## PdSb2Sm (P4/nmm)
r²SCAN, with independent particles results
film's extinction coefficient k at 365 nm: 2.48
film's refractive index n at 365 nm: 2.16

## PSY2 (R-3m), (10-17) slab
r²SCAN results
work function: 3.25 eV

## Ho2Mn2O7 (Fd-3m)
r²SCAN+U results
volume: 10.9 Å³ per atom

## CrO6ScSr3 (R-3c), temperature: 300
Boltzmann equation in PET-OMat, on a structure that the potential relaxed and DFT didn't results
remark: without scattering by spins
lattice thermal conductivity along b at 300 K by the Boltzmann equation in a learned potential: 4.20 W/(m K)
lattice thermal conductivity along c at 300 K by the Boltzmann equation in a learned potential: 9.35 W/(m K)

## AgGaHo (C2/m)
r²SCAN results
volume: 20.6 Å³ per atom

## Sc2Zn3 (Cmcm)
r²SCAN results
root-mean-square Fermi velocity: 4.15 10⁵ m/s
plasma frequency along a: 5.32 eV
plasma frequency along b: 1.65 eV
plasma frequency along c: 3.49 eV

## Fe4P2Zr (P4_2/mnm)
PBEsol, harmonic results
remark: relaxed again to a volume 9% smaller than its try's
lowest optical phonon at Γ (negative if imaginary) by PBEsol: 136 cm⁻¹
highest phonon at Γ without the LO shift by PBEsol: 449 cm⁻¹
lowest phonon among the waves that double the cell (negative if imaginary) by PBEsol: 92 cm⁻¹
most imaginary phonon (negative, or 0 if there is none) by PBEsol: 0 cm⁻¹
top of the phonon spectrum by PBEsol: 449 cm⁻¹
mean phonon frequency by PBEsol: 269 cm⁻¹

## Cd5RhTb6 (Immm), (013) slab
r²SCAN results
work function: 3.10 eV

## Ag2Cu2S4Ti (I-42m)
TASK results
calculated band gap: 1.99 eV

## K3MoO4 (Pmn2_1)
HSE06, on the structure from r²SCAN results
electronic permittivity: 2.55

## Bi24Nb2O41 (P222), (011) surface
r²SCAN results
surface energy: 0.59 J/m²

## Cu2GeS3TeZn (Cm)
phonons at Γ and the response to a field (r²SCAN+rVV10) results
static permittivity, as AMSET was given it: 12.0
polar phonon's effective energy: 33 meV

## 8H-silicon carbide (P6_3mc)
r²SCAN+rVV10 with independent particles and HSE06's gap results
Abbe number: 31.2
spread of the onset of absorption between polarisations: 0.19 eV
electronic permittivity by independent particles: 6.24
limiting solar efficiency of a film 500 nm thick: 0.0 %
absorption coefficient at 589 nm: 0.00 per μm
experimental value: SiC (phase not stated): electronic permittivity = 6.7 (table mostly at 300 K)

## LuN4Y3 (Cmmm), (201) slab
r²SCAN results
surface energy: 1.16 J/m²

## CoMgO2 (P2_1/m)
r²SCAN+U results
bulk modulus: 179 GPa

## BiTi8O7 (Cmmm)
r²SCAN results
remark: the magnetic order is undecided
largest atomic moment: 0.33 μB
magnetisation: 0.00 T
size of the spin polarisation at Fermi level: 0.00 %
lead of parallel spins over the best other order: -1 meV per magnetic atom

## Li2ThN2 (P-3m1)
HSE06 results
calculated least direct gap: 3.46 eV

## C3SiZr4 (P6_3/mmc)
GGA-PBEsol results
resistivity at 300 K of a square wire 8 nm wide: 43.7 μΩ cm

## Ba3CCl4O3 (Pnma)
r²SCAN results
lattice thermal conductivity along a at 300 K by the Boltzmann equation in r2SCAN: 0.81 W/(m K)
lattice thermal conductivity along b at 300 K by the Boltzmann equation in r2SCAN: 0.67 W/(m K)
lattice thermal conductivity along c at 300 K by the Boltzmann equation in r2SCAN: 0.49 W/(m K)
free path beyond which half of the heat is carried at 300 K by the Boltzmann equation in r2SCAN: 8.9 nm
mean lattice thermal conductivity with one isotope of each element at 300 K by the Boltzmann equation in r2SCAN: 0.67 W/(m K)
share of the heat-carrying phonons' scattering that is by four-phonon collisions at 300 K by the Boltzmann equation in r2SCAN: 10.8 %

## KO6Te2Y (Pnma), (001) slab
r²SCAN results
surface energy: 0.40 J/m²

## K2Ni3F8 (R-3m)
r²SCAN+U results
density: 3.48 g/cm³
energy above competing phases: 71 meV/atom

## strontium aluminate (P2_1/m)
r²SCAN results
formation energy: -3.29 eV per atom
experimental value: SrAl2O4 (SOL-A): formation enthalpy = -559.4 kcal/mol (298 K)

## GaPSZn (R3m)
r²SCAN results
remark: without LO-TO splitting
highest zone-center phonon: 375 cm⁻¹

## chalcopyrite copper gallium telluride
r²SCAN results
electronic permittivity by r2SCAN: 11.71
experimental value: electronic permittivity = 8 (298 K, from refractive index squared)